Q: What does rev-vdW-DF2 give for a two-dimensional (2D) nanosheet of rhombohedral Sb₂SnTe₄ (R-3m) (2 layers)?
A: The E_vac − E_VBM is 4.87 eV.